Crystal; Space group; System; Functional; Remark; Result
Si0.5Ge0.5(100)-(2×1), with one H on each dimer atom, after adsorbing 3.3 HCl per nm²; -; 1.23 nm² cell; r2SCAN+rVV10; "a rebuilt layer, which a real surface needn't reach; one random arrangement of the alloy; this method missed its lab check on level shifts"; "vacuum-referenced VBM of the slab's upper half -5.50 eV; lowest unoccupied eigenvalue of the upper half of the slab, aligned to the vacuum level -3.89 eV"
amorphous In-Ga oxide (In:Ga = 1:2); -; "In atom (bonded to 5 O; 3.91 Å from the defect) at interstitial H (charge +1; as a hydroxyl; nearest metals Ga at 2.4 Å, In at 2.8 Å, Ga at 2.8 Å, In at 3.0 Å and Ga at 3.1 Å)"; r2SCAN; "such values missed their lab check, which had only other elements; a learned potential made the glass; the sign means little, as η is near 1"; "quadrupole coupling constant C_Q of ¹¹⁵In -191 MHz; asymmetry parameter η of the electric field gradient tensor 0.95"
Ti; P63/mmc; vacancy-assisted calcium migration, on Ti's site, paired with a vacancy of Ti; PBEsol on r2SCAN geometries; "not checked against measurements; a structure wasn't relaxed in its final electronic state"; "activation energy for migration in three dimensions 0.90 eV; highest saddle-point energy for solute jumps, relative to the most stable solute–vacancy pair 0.90 eV; solute–vacancy binding enthalpy at 0 K (positive when the pair is bound) 0.67 eV"
3C-GaP; -; point defect Au_Ga, in its lowest form at each charge; DD-r2SCAN; "the spin is unsure; not checked against measurements"; "lowest eigenvalue of the elastic dipole tensor in charge state 0 (positive for lattice expansion) -1.3 eV; P2 (q = 0), elastic dipole tensor eigenvalue with P1 ≤ P2 ≤ P3 (positive for expansion) -0.6 eV; largest principal value of the elastic dipole tensor in charge state 0 (positive for lattice expansion) 6.5 eV"
HfN; Fm-3m; free-standing 0.62 nm diameter [100] nanowire, 12 atoms per repeat, as Hf6N6; RPBE on rescaled r2SCAN geometries; not checked against measurements; "formation energy per atom relative to the parent bulk crystal at 0 K 0.800 eV/atom; excess energy normalized by the nominal surface area at 0 K 1.71 J/m^2"
ZrSiO4; I41/amd; (F_O–V_O) defect complex, charge 0, spin 1/2, about Cs symmetry, nucleus: Zr with 6 O at 2.11 to 2.27 Å and 1 F at 2.28 Å, 3.07 Å from the atom with the most spin; PBEsol on HSE06 geometries; "hardly checked against measurements for such a metal; this charge is never the stable one; much of the isotropic part may be the PAW potential's error; the isotropic part is numerically unsure by about 3 MHz; the orbital term is left out, and may be large; the isotropic part lacks core polarization"; ⁹¹Zr Fermi contact term A_iso -45.1 MHz
wurtzite GaN; P63mc; Sn on Ga's site next to interstitial N, charge 0, C1 but nearly Cs symmetry, local vibrational mode: the highest of 4; r2SCAN; -; "mode kinetic energy fraction on the defect N 0.49; normalised kinetic energy distribution (KED) weight in the mode for a neighbouring N atom 1.57 Å away from the defect's N 0.45; vibration angle of the defect's N atom with respect to the c-axis 73 deg"
monoclinic HfO2; -; (La_Hf–Ta_Hf) defect complex, charge -1, spin 1/2, about C1 symmetry, nucleus: O with 3 Hf at 2.07 to 2.34 Å, 1 Ta at 2.25 Å and 1 O at 2.38 Å, 2.25 Å from the atom with the most spin; PBEsol on HSE06 geometries; -; "isotropic hyperfine parameter a for ¹⁷O 0.79 MHz; axial component of the ¹⁷O hyperfine tensor, (A∥ − A_iso)/2 -3.46 MHz; spin density integrated over the atom's Voronoi cell 0.039 electrons"
amorphous oxide with a metal composition of In:Ga:Zn = 3:1:2; -; "O atom (bonded to 4 In; to 4 In and 1 Zn without the defect; 3.78 Å from the defect) at an O vacancy holding two H (charge +2; as one H on metal and a hydroxyl; the missing O was bonded to 1 In and 2 Zn; nearest metals Zn at 1.9 Å, Zn at 2.0 Å, In at 2.1 Å, In at 3.3 Å and Ga at 3.4 Å)"; LAK on r2SCAN geometries; "such values missed their lab check; a learned potential made the glass"; nuclear quadrupole coupling constant C_Q of ¹⁷O -2.24 MHz
an adatom of S on free-standing monolayer 1T-PtSe2; -; -; rev-vdW-DF2; such values missed their lab check; "(0/-1) thermodynamic transition level above the valence band edge 2.01 eV; (0/-1) thermodynamic transition level below the conduction band edge -0.71 eV; ε(0/-1) vs. vacuum -3.85 eV"
amorphous In-Ga-Zn oxide (In:Ga:Zn = 1:2:1); -; "O atom (bonded to 2 Ga and 1 Zn; 2.99 Å from the defect) at an O vacancy holding one H (charge +1; as H on metal; the missing O was bonded to 1 In and 2 Ga; nearest metals Ga at 1.8 Å, Ga at 2.2 Å, In at 3.3 Å, In at 3.4 Å and Ga at 3.5 Å)"; LAK on r2SCAN geometries; "such values missed their lab check; a learned potential made the glass"; nuclear quadrupole coupling constant C_Q of ¹⁷O 3.68 MHz
HF-induced Ge-Ge bond breaking in Ge(GeH3)(OH)2-GeH3 (a germanium cluster model) in water; -; no further explicit waters, etchant at 1 mol/L, an alternative to the lowest path found, dissociative path; ωB97M-V/SMD//B3LYP-D4; "this method missed its lab check; ωB97M-V's barriers for Ge and SiGe are far above those from measured etch rates"; Gibbs energy of activation at 25 °C taken as the largest increase from the reactants or any preceding minimum 191.8 kJ mol⁻¹
ZrSi2; Cmcm; Mo on Si's site, the lowest of the inequivalent sites; r2SCAN; not checked against measurements; defect formation energy of dissolved Mo, chemical potentials fixed by bulk Mo and bulk Si 1.81 eV
alpha-Ga2O3; R-3c; point defect Cu_i, charge +1, no free-carrier scattering, averaged over directions; HSE06 (partly with r2SCAN force constants) + T-matrix and Boltzmann transport; "the same calculation in r2SCAN missed its lab check on dopants that give free carriers; the defect's scattering is probably a little low; rough, as an atom is too loosely held to be harmonic"; "concentration of defects at which the phonon thermal conductivity at 300 K falls by 10% 4.6e+19 cm⁻³; concentration of defects at which the phonon thermal conductivity at 300 K falls by 50% 8.7e+20 cm⁻³"
α-cristobalite SiO2(101) with 4.9 single silanols per nm²; -; "C atom (in C7H9O2Si; bonded to H and 2 C; one of 5 alike) of the adsorbed product of the step O-SiPh(OMe)2* + H2O → O-SiPh(OH)(OMe)* + MeOH (earlier: SiPh(OMe)3 binds at O-H and loses OMe as MeOH), coverage 0.61 per nm²"; PBEsol ΔSCF on r2SCAN+rVV10 geometries; "not checked against measurements; the product may have lower forms"; core-level C 1s binding-energy shift (relative to C bonded to H and 2 C in gaseous SiPh(OMe)3, a mean over 2 such atoms) 0.08 eV
2H-AlN; -; (Be_Al–H_i) defect complex, net spin 1 μB at charge -1 and 0 μB at charge -2; HISS + one-dimensional multiphonon theory with HSE06 coupling; "one charge is never the lowest (negative U); the pair isn't bound at some charges; from an extrapolated curve; other routes probably dominate; depends on where the coupling is taken; such values missed their lab check badly, and real capture can be far faster"; direct multiphonon hole capture cross-section at 300 K, charge state -2 1.1e-19 cm²